DFT results

formula, system, method, remark, Hf 4f7/2 relative binding energy (substrate line set to zero) [eV]
"hydroxylated monoclinic HfO₂(1̄11) surface (2.3 terminal OH/nm², 2.3 bridging OH/nm²)", "surface Hf atom (bonded to 7 O; 1.8 Å below the adsorbate-free surface's top heavy atom) beside intact adsorbed Hf(OMe)4, 0.76 nm⁻² coverage", PBEsol ΔSCF on r2SCAN+rVV10 geometries, "its lab check passed, but had no case like this; a bond of the surface opens; less sure for a transition metal in a compound", 0.01